- Hf3FeCo2N (F-43m): r²SCAN rigidity modulus 105 GPa, elastic modulus 262 GPa
- titanium molybdenum boride (TiMo3B8) (R3m): r²SCAN rigidity modulus 224 GPa, elastic modulus 538 GPa
- cadmium thallium arsenide (Cd4TlAs3) (R-3m): r²SCAN rigidity modulus 21 GPa, elastic modulus 54 GPa
- barium silver oxide (Ba2AgO3) (Immm): r²SCAN rigidity modulus 40 GPa, elastic modulus 103 GPa
- IrGe (Pnma): r²SCAN rigidity modulus 70 GPa, elastic modulus 186 GPa
- copper magnesium oxide (Cu4MgO5) (I4/m): r²SCAN rigidity modulus 70 GPa, elastic modulus 177 GPa
- magnesium rhodium hydride (Mg3Rh2H12) (P-3): r²SCAN rigidity modulus 19 GPa, elastic modulus 50 GPa
- Bi3OsO7 (P21): r²SCAN rigidity modulus 59 GPa, elastic modulus 151 GPa
- ScMnC2 (Amm2): r²SCAN rigidity modulus 101 GPa, elastic modulus 249 GPa
- Ag2O3Se (P21/c): r2SCAN+rVV10 rigidity modulus 9 GPa, elastic modulus 27 GPa
- CoV2O4 (I41/amd): r2SCAN+U rigidity modulus 68 GPa, elastic modulus 181 GPa
- Mn3Pd (P-4m2): r²SCAN rigidity modulus 47 GPa, elastic modulus 123 GPa